Formula, Theory, Enthalpy change of the reaction at 298 K [eV]
reaction Mo(C6H6)(CO)3(g) + O3(g) → Mo(s) + C6H6(g) + 3 CO2(g), CCSD(T) with measured sublimation enthalpies, -9.45